First-principles data

Compound  Space group  Case  Theory  Remark  Result
Sn-Cu-Ag compound Sn3CuAg2  R-3c  -  rMS-RPBEl  -  density of states within about 0.4 eV of the Fermi level 0.364 states/eV per atom
Sr2CuP2O8  C2/m  -  optB88-vdW  doubtful: a missing or small moment may come from starting with too little spin, or none  net moment 0.00 μB/atom
cubic perovskite BaTiO3  -  -2.4% biaxial strain in the (001) plane  LDA  doubtful  hole mass (harmonic mean over directions) 1.124 m_e
W-Ag compound WAg7  I4/mmm  -  PET-OMat-S (machine-learned potential)  -  energy of formation 0.42 eV/atom